Calculations on rutile-phase TiO<sub>2</sub> ((101) film at +0.5% biaxial strain, space group P1, the ideal rutile cell's axes, single domain at 0 K and fixed strain) with r²SCAN+rVV10 with PBEsol's Born charges and ε∞ (remark: this method missed its lab check; its symmetry isn't settled; undoped rutile TiO2 comes out much too soft) yield a min. principal dielectric constant (static) of 305, an intermediate principal static relative permittivity of 341 and a largest eigenvalue of the static dielectric tensor of 590. With HSE06-D3(BJ)//r²SCAN+rVV10, we obtain for the reaction AsH2C(CH3)3(g) → AsHC(CH3)3* + H* (dissociative adsorption) at two neighbouring rebonded atoms at a step's foot (bare Si and bare Si) on clean Si(001)-2×1 with rebonded SB steps (4.73 nm² cell) (remark: r2SCAN+rVV10 missed its lab check on barriers; other bonds change too; the steps were kept buckled, though a level form with spins is lower in some methods) an activation barrier relative to the adsorbed state of 0.31 eV.